compound	space group	case	method	remark	result
C20H8CoN6S8	P-1	-	r2SCAN+rVV10 shifted to the HSE06 gap	-	ideal solar cell efficiency for a 0.5 μm thick absorber with direct absorption only 24.8 %
LaRhSr2	P4/nmm	-	r2SCAN meta-GGA	-	ρλ figure of merit along the worst transport axis 513 ×10⁻¹⁶ Ω m²
KEuHgBi	F-43m	-	r2SCAN+U	-	paramagnetic Curie temperature θp -22 K
Li2O13Ti6	C2/m	Al_{Ti} center, 4i site at (0.23, 0, 0.77), under the growth conditions most favorable for the defect	r2SCAN with HSE06 band edges	further charges may be stable	defect formation energy of the 0 charge state for EF at the valence band edge 1.91 eV; defect formation energy of the -1 charge state for EF at the valence band edge 3.08 eV
P-43n Ag3PO4(100) on I4mm Pb2ZrTiO6(110) [perovskite (100)]	-	-	r2SCAN+rVV10	-	interface dipole barrier 0.37 eV
Al3Ba2Ir2	C2/m	-	r2SCAN meta-GGA	-	electric field gradient Vzz at Ir -30.8 ×10²¹ V/m²; quadrupole asymmetry parameter for iridium 0.96
antiperovskite Ca3BiN	Pm-3m	O on Bi's site	HSE06 hybrid DFT	-	(0/+) thermodynamic transition level above the valence band edge 0.57 eV; donor ionization energy (0/+) 0.48 eV
O14P4Rh2Sr	P-1	-	r2SCAN meta-GGA	-	rms displacement u_rms of Sr along [100] at T = 298 K 0.138 Å; RMS atomic displacement (Sr, b axis, 298 K) 0.079 Å; rms displacement of Sr along c at 298 K 0.111 Å; rms displacement u_rms of Rh along [100] at T = 298 K 0.058 Å; RMS atomic displacement (Rh, b axis, 298 K) 0.056 Å; rms displacement of Rh along c at 298 K 0.059 Å
WFeCo2	P4/mmm	-	r2SCAN + SOC	-	mL(W) with spins along the c direction -0.003 μ_B; W orbital magnetic moment (spin quantization axis along a) 0.000 μ_B; Fe orbital magnetic moment (spin quantization axis along a) 0.047 μ_B; Co orbital magnetic moment (spin quantization axis along a) -0.001 μ_B
Pd3PtSi4Y2	P-4m2	-	r2SCAN meta-GGA	-	electric field gradient Vzz at Pt -9.70 ×10²¹ V/m²; quadrupole asymmetry parameter for platinum 0.00
LaSe2	P21/c	-	HSE06 + SOC	-	undoped conductivity σ divided by scattering time τ at 300 K 9e-06 ×10¹⁸ per Ω m s
La6NiOs2Br3	C2/m	189Os Mössbauer spectrum	r2SCAN+rVV10	-	Os quadrupole coupling constant -11.58 mm/s; electric field gradient Vzz at Os -16.3 ×10²¹ V/m²; quadrupole asymmetry parameter for osmium 0.01
Sc2S3	C2/c	-	r2SCAN + SOC	-	S (undoped, highest-σ direction, 600 K) -273 μV/K; intrinsic S at T = 600 K along the principal axis with the smallest σ -62 μV/K
B3Co7Sm2	P6/mmm	-	r2SCAN meta-GGA	-	ρλ figure of merit along the worst transport axis 28.5 ×10⁻¹⁶ Ω m²; degree of spin polarization of the current 15 %
Ba2KO	Cmme	-	r2SCAN+rVV10	-	unscreened plasma frequency 1.91 eV; Fermi-surface rms average of vF 3.78 ×10⁵ m/s; resistivity–mean free path product (ρλ) 54.2 ×10⁻¹⁶ Ω m²; minimum unscreened plasma frequency 1.08 eV; maximum plasma energy ħω_p 2.34 eV; electrical resistivity times electron mean free path (ρ·λ) for transport along the best axis 35.0 ×10⁻¹⁶ Ω m²
amorphous Hf18.18Si18.18N18.18O45.45	-	Ru_{Hf} center, averaged over sites	HSE06 hybrid DFT	this method failed its lab check in oxides; a learned potential made the glass; only 1 of 6 sites gave a value	effective correlation energy U for charge state +1 0.84 eV
GST124(0001)/hexagonal copper aluminum oxide (10-10) heterostructure	-	-	r2SCAN+rVV10 with HSE06 band edges	this method missed its lab check	CBO (GeSb2Te4 − CuAlO2) -1.87 eV
Au4Cu4Ge	I4/mmm	197Au Mössbauer parameters	r2SCAN meta-GGA	-	ΔEQ(Au) 0.60 mm/s; electric field gradient Vzz at Au 5.66 ×10²¹ V/m²; quadrupole asymmetry parameter for gold 0.06
BaBeNd2O5	P21/c	-	r2SCAN meta-GGA	-	h⁺ polaron eff. mass 6.7 m0
FeV3Zr2	R-3m	-	r2SCAN + SOC	-	magneto-crystalline anisotropy energy density K_MCA -0.84 MJ/m³; E_MCA -0.13 meV per magnetic atom
TiV2Au	Ama2	197Au Mössbauer spectrum	r2SCAN meta-GGA	-	ΔEQ(Au) 0.15 mm/s; electric field gradient Vzz at Au 1.20 ×10²¹ V/m²; quadrupole asymmetry parameter for gold 0.99
AsCdSbSn	Cc	-	GW (G0W0@HSE06)	-	computed smallest direct gap 0.20 eV
C4Ce8O3	C2/m	-	r2SCAN meta-GGA	-	number of electrons outside the atoms per formula unit 0.08
AlAs/GaP0.6875Sb0.3125 on GaAs(001)	-	-	HSE06 + SOC	the electron barrier from the first layer into the second and hole barrier from the first layer into the second missed their lab checks	CBO (GaP0.6875Sb0.3125 − AlAs) 0.279 eV
Cu2Ga2TeS3	C2	-	GW (G0W0@r2SCAN)	-	computed smallest direct gap 1.76 eV; bandgap calculated with spin–orbit coupling (SOC) 1.75 eV; computed minimum direct band gap with spin-orbit coupling 1.75 eV
CrNi9Si2	P4/mmm	-	r2SCAN + SOC	-	mL(Cr) with spins along the c direction -0.006 μ_B; Cr orbital magnetic moment (spin quantization axis along a) 0.001 μ_B
lead(001) on a lanthanum oxychloride (001) substrate	-	-	r2SCAN+rVV10	-	interlayer distance at the interface 3.34 Å
CoPt2	Cmcm	-	r2SCAN meta-GGA	-	3d-projected local density of states at the Fermi level per eV per cobalt atom 0.89; 5d-projected local density of states at the Fermi level per eV per platinum atom 0.50
CaB2C2	I4/mcm	Gd on Ca's site, in the growth that favours it most	r2SCAN with HSE06 band edges	further charges may be stable; Its formation energy is below zero at every Fermi level, so either the crystal takes up this defect in bulk, or a competing phase that would limit it isn't listed	defect formation energy of the +1 charge state for EF at the valence band edge -1.10 eV; defect formation energy of the 0 charge state for EF at the valence band edge -0.13 eV
AuNbTi2	P4/mmm	197Au Mössbauer parameters	r2SCAN meta-GGA	-	ΔEQ(Au) -3.13 mm/s; electric field gradient Vzz at Au -29.5 ×10²¹ V/m²; quadrupole asymmetry parameter for gold 0.00
RhSi2O(PO4)3	P321	at 600 K	r2SCAN meta-GGA	-	four-phonon scattering as a percentage of all scattering of heat-carrying phonons 26; wave-like tunneling share of κL in percent 52
MoS8W3	P-6m2	-	r2SCAN + SOC	The undoped crystal's own electrons and holes change the coefficient by 10 μV/K or more up to 10¹⁸ per cm³ at 900 K, and the second set's often at heavier doping and lower temperature too. Those values hang on the gap, and on giving electrons and holes the same relaxation time. r2SCAN usually makes a gap too narrow	intrinsic Seebeck coefficient along the c axis at 600 K 473 μV/K; intrinsic Seebeck coefficient along the c axis at 900 K 302 μV/K